DFT results

PBEsol predicts that Ge2Mg2STe3 [P4/mmm] has a formation energy of -0.51 eV/atom. PBE gives orthorhombic C4 Ho2 Mn5 [Fmmm, no. 69] a formation energy of -0.22 eV/atom. PBEsol0 gives monoclinic Ca1 Cu2 S3 Se1 Si1 [Cm, no. 8] a calculated band gap of 3.32 eV. r2SCAN gives C14 TaCo₂ [P6₃/mmc, no. 194] (+1% equibiaxial strain in (0001), other strain components zero) a mean distance to the nearest neighbour of 2.502 Å, a shortest distance from Co to its first shell of neighbours of 2.369 Å and a longest distance from Co to its first shell of neighbours of 2.388 Å. vdW-DF predicts that BaFe4O7 [P63/m] (remark: not the ground state) has a magnetic moment of 1.38 μB/atom. r2SCAN predicts that rhombohedral Pt [R-3m, no. 166] has a density of states within about 0.2 eV of the Fermi level of 1.713 states/eV per atom and a mean Fermi velocity of 3.784 10⁵ m/s. r2SCAN predicts that orthorhombic Cu1 La2 Ni1 [Amm2, no. 38] has a formation energy of -0.22 eV/atom. r2SCAN gives tetragonal Ba1 Ca2 N1 P1 [P4/mmm, no. 123] (at a pressure of 4.5 GPa) a lattice constant a of 4.705 Å, a density of 3.789 g/cm³, a mean distance to the nearest neighbour of 2.596 Å, a shortest distance from Ca to its first shell of neighbours of 2.353 Å, a longest distance from Ca to its first shell of neighbours of 2.353 Å and a change in volume of -6.704 %. rev-vdW-DF2 gives trigonal Hf3 S1 Se2 Te3 [P3m1, no. 156] a density of states within about 0.2 eV of the Fermi level of 0.235 states/eV per atom. r2SCAN gives tetragonal Co5 Fe7 Ni1 Pt1 [P4mm, no. 99] (at a pressure of 5 GPa) a density of states within about 0.4 eV of the Fermi level of 0.649 states/eV per atom, a spin polarisation near the Fermi level of -61.45 % and a largest spin moment on one atom of 3.107 μB. SOGGA11-X gives trigonal F6 Mn1 Na2 [P-31m, no. 162] a calculated band gap of 7.86 eV. PET-OMat-S (machine-learned potential) predicts that monoclinic As1 S1 Sb1 Te2 [Cm, no. 8] (remark: doubtful: it relaxed to a cell whose proportions differ from the given one's by over 8%) has a formation energy of 0.06 eV/atom. r2SCAN-L gives Ti2GeN [R-3m] a calculated band gap of 0.00 eV. PBEsol gives rhombohedral Al5 As2 In3 P6 [R3m, no. 160] a density of 3.701 g/cm³, a mean distance to the nearest neighbour of 2.432 Å, a lattice constant a of 4.008 Å, a lattice constant c of 78.84 Å and a mean distance from the Al site to its 4 nearest neighbours of 2.424 Å. PET-MAD-S 1.6 (machine-learned potential) predicts that tetragonal O5 Os2 P1 [I4₁/amd, no. 141] has a volume of 11.6 Å³/atom. PBEsol gives monoclinic Ca1 Ir2 O6 Sr1 [C2/m, no. 12] (remark: doubtful) a volume of 11.6 Å³/atom. HSE06 gives Sb4SSe5 [C2/m] (-3.6% biaxial strain in the (001) plane) a calculated band gap of 0.00 eV. PBEsol gives BaVNiP2 [I-4m2] (-2% biaxial strain in the (001) plane) an energy relative to the unstrained cell of 7.825 meV/atom and a mean in-plane stress, positive in tension of -3.241 GPa. r2SCAN predicts that tetragonal Ca2 Ga1 N2 Tl1 [P4mm, no. 99] (remark: doubtful: the k-mesh, or the interpolation on it, may be too coarse) has a density of states within about 0.2 eV of the Fermi level of 0.126 states/eV per atom. PBEsol+DMFT predicts that AgCr4MnSe8 [F-43m] has a largest lasting moment of a d shell in the paramagnet of 4.240 μB and a largest instantaneous moment of a d shell of 4.316 μB. r2SCAN predicts that trigonal Be1 Cd3 Mg2 Te6 [P3m1, no. 156] has a volume of 32.7 Å³/atom. mBJ gives tetragonal Be4 Se5 Zn1 [I-4m2, no. 119] (remark: doubtful) an electron effective mass of 0.43 m_e. r2SCAN gives hexagonal Cd4 Ga1 N2 Zn1 [P-6m2, no. 187] a density of 7.462 g/cm³, a mean distance to the nearest neighbour of 2.472 Å, a lattice constant a of 3.418 Å, a lattice constant c of 13.47 Å and a mean distance from the Cd site to its 3 nearest neighbours of 2.334 Å. PBEsol gives orthorhombic Ge1 Mg2 O4 [Cmc2₁, no. 36] (with the lattice vectors of Mg₂SiO₄) (remark: doubtful) a hole mass (harmonic mean over directions) of 1.312 m_e.